Computed values

In the lab, GaCl3 (phase not stated) shows a density of 2.47 g/cm³ (298 K). When GaCl3 in C2/m is calculated with r2SCAN+D4, the mass per unit volume is 2.51 g/cm^3 and the E_hull (compound itself excluded from the hull) is -255 meV atom⁻¹.
We ran DFT (r2SCAN) on ZrNi4Si3 in P4/mmm and found that its mass per unit volume is 6.55 g/cm^3, its E_hull (compound itself excluded from the hull) is 63 meV atom⁻¹, its E_coh per atom is 5.45 eV/atom and its total DOS at the Fermi energy is 0.53 per eV per atom.
We ran DFT (r2SCAN) on SrBiRuO6 in P-31m and found that its mass per unit volume is 6.10 g/cm^3 and its E_coh per atom is 4.57 eV/atom.
We ran DFT-PBE on YIrGa2 in Cmcm and found that its mass per unit volume is 9.38 g/cm^3, its E_hull (compound itself excluded from the hull) is 5 meV atom⁻¹, its E_coh per atom is 4.95 eV/atom and its total DOS at the Fermi energy is 0.67 per eV per atom.